α-cristobalite SiO2(101) slab terminated with F at an areal density of 4.9 nm⁻², etch step (*O)2SiF2 + CF3(g) → (*O)SiF2(CF3) + *O• (CF3• breaking the Si-O back bond, from the Si side; once the site has reacted with 1 HF), A_cell = 1.63 nm² | transition-state theory on HSE06-D3(BJ)//r2SCAN+rVV10 (remark: this method missed its lab check on barriers; a lower path may exist; its electronic state is in doubt; semilocal DFT tends to lower or remove radicals' barriers) | log10 of the reaction rate per free site in s⁻¹ from the gas phase at 1 Torr and 25 °C: -43.2 | log10 of the reaction rate per free site in s⁻¹ from the gas phase at 1 Torr and 250 °C: -23.8 | log10 of the reaction rate per free site in s⁻¹ from the gas phase at 1 Torr and 600 °C: -13.3 | log10 of the rate constant in s⁻¹ for reaction from the adsorbed state at 25 °C: -34.5